crystal  symmetry  theory  result
zirconium germanate  I4₁/a  HSE06 hybrid DFT  computed direct gap E_g^dir 5.96 eV
Ga(NH2)F2  C2221  HSE06+D3  computed direct gap E_g^dir 5.86 eV; ρ_calc 4.20 g/cm^3; E_hull (compound itself excluded from the hull) 44 meV per atom
potassium lead selenide K₂Pb₂Se₃  R3  HSE06 hybrid DFT  computed direct gap E_g^dir 2.26 eV
lead tin fluoride Pb₂SnF₆  Aem2  HSE06 hybrid DFT  computed direct gap E_g^dir 4.43 eV; computed E_gap with SO coupling 4.16 eV